1. ScHfAs2 (space group P4/mmm): r²SCAN magnetic moment per atom 0.00 μB/atom
2. AsTeSe₄ (space group C2/m): r2SCAN+rVV10 magnetic moment per atom 0.00 μB/atom
3. Ba₂SrAu₂Al₂O₅ (space group P1): r²SCAN magnetic moment per atom 0.00 μB/atom
4. Zn₃Sn₂P₄Te (space group Cmc2₁): r2SCAN+rVV10 magnetic moment per atom 0.00 μB/atom
5. goethite (iron(III) oxide-hydroxide): r2SCAN+rVV10 magnetic moment per atom 0.00 μB/atom
6. metallic lead (Pb) (space group P6₃/mmc): r²SCAN magnetic moment per atom 0.00 μB/atom
7. SnGeS2 (space group R3m): r²SCAN magnetic moment per atom 0.00 μB/atom
8. Sr₅Ga₆O₁₄ (space group P2₁/c): r²SCAN magnetic moment per atom 0.00 μB/atom
9. SrCa₃Ga₂Si₆ (space group P3m1): r²SCAN magnetic moment per atom 0.00 μB/atom
10. Ra₇BaPd₂Te₂ (space group P3̄m1): r2SCAN+rVV10 magnetic moment per atom 0.00 μB/atom
11. BeSiSe₃ (space group Cc): r2SCAN+rVV10 magnetic moment per atom 0.00 μB/atom
12. KGaSi7Te12 (space group P1): HSE06 magnetic moment per atom 0.00 μB/atom
13. PbSbTe3 (space group Cm): r²SCAN magnetic moment per atom 0.00 μB/atom
14. TiVAlN (space group P6₃mc): r²SCAN magnetic moment per atom 0.00 μB/atom
15. epsilon-Ti2N (space group P42/mnm): PBEsol magnetic moment per atom 0.00 μB/atom
16. In₄S₅ (space group I4/m): r2SCAN+rVV10 magnetic moment per atom 0.00 μB/atom